amorphous SiO₂ with 4.1 OH/nm², HfCl4 adsorbed on a full inhibitor layer of butylphosphonic acid (bound by BuPO3H2 + OH* → PC4H10O3* + H2O; 3.4 per nm²), 1.45 nm² supercell, gas pressure 10 Pa; transition-state theory on rev-vdW-DF2//r2SCAN+rVV10 (remark: not checked against measurements; one patch of a glass that a learned potential made; the slab has a lower form; with estimated vibrations); log10(equilibrium coverage) of the molecularly adsorbed species at 250 °C, as a fraction of sites and with reactions neglected: 0.0